formula  space group  case  theory  remark  result
Hg2Ge2PAs3  C2, no. 5  (001) biaxial strain, ε = +0.5%  DFT (r2SCAN)  -  strain energy Es 0.407 meV/atom; average in-plane stress (tensile positive) 0.617 GPa
Au7Ge  Fm-3m, no. 225  -  DFT-PBEsol  -  average volume per atom 17.4 Å³/atom
Al5Ni2Zr  I4/mmm, no. 139  -  DFT-PBEsol  -  formation energy -0.61 eV/atom
BiAlS2  P2/c, no. 13  -  DFT-PBEsol  -  D(E) averaged from about 0.2 eV below to about 0.2 eV above EF 0.124 states/eV per atom
ZnMgPbSe3  P3m1, no. 156  -  DFT-PBEsol  -  directional harmonic mean hole mass ⟨1/mh*⟩⁻¹ 0.647 m_e
In2YKCl6  R3, no. 146  -  hybrid DFT (HSE06)  -  theoretical energy gap 4.69 eV
PtFeSe4  P21/c, no. 14  -  hybrid DFT (HSE06)  doubtful: it relaxed to a cell whose proportions differ from the given one's by over 8%  average volume per atom 18.3 Å³/atom
B1 yttrium monoselenide  -  -  M06-SX  -  D(E) averaged from about 0.2 eV below to about 0.2 eV above EF 0.401 states/eV per atom; Fermi-surface average of vF 10.61 10⁵ m/s
Bi2PdF12  P-1, no. 2  -  MS-PBEl  doubtful: it includes the strain energy of another functional's geometry  formation energy -1.53 eV/atom
SrCd5Bi4  P-3m1  -1% uniaxial strain along [11-20]  DFT-PBEsol  -  D(E) averaged from about 0.2 eV below to about 0.2 eV above EF 0.266 states/eV per atom; strain energy Es 0.238 meV/atom; tension-positive uniaxial stress -0.244 GPa
MgRuCo2C  P4/mmm  -  DFT (LDA)  doubtful  Voigt–Reuss–Hill shear modulus 140.3 GPa; polycrystalline Young's modulus (Hill) 352.9 GPa; C11 457.9 GPa; C12 123.6 GPa; C13 113.7 GPa; C33 575.0 GPa
Cu2CdGeSe2Te2  Fmm2  -  BEEF-vdW  -  average volume per atom 27.4 Å³/atom
TaTi3Bi2P2  P3m1  -  HSE12s  -  theoretical energy gap 0.00 eV
ordered Ge0.9Sn0.1  I-4, no. 82  -  GFN1-xTB (tight binding)  -  average volume per atom 24.9 Å³/atom
KLaSn2O6  P4/mmm  +1.2% uniaxial strain along [100]  DFT-PBEsol  -  strain energy Es 1.360 meV/atom; tension-positive uniaxial stress 2.915 GPa
Mg4SiGeO8  F-43m, no. 216  (001) biaxial strain, ε∥ = +1.5%, ε⊥ = 0  hybrid DFT (HSE06)  -  average nearest-neighbor distance ⟨dNN⟩ 1.820 Å; shortest Si–neighbor distance in the first coordination shell 1.681 Å; maximum first-shell Si–neighbour separation r_max 1.681 Å